Calculated properties

According to HISS, an interfacial Si dangling bond (O₂Si back-bonds) at the Si(001)/SiO2 interface, structural model 2 (0.9 Å into the amorphous SiO2 from interface 1, total charge +1, reaction: Si-F → bare Si + F in a nearby bond) (remark: one path at one site in one model; the bonds that change differ from those named; not checked against measurements) has a final-state energy relative to the neutral passivated site and a hole at the Si valence-band maximum of 0.59 eV.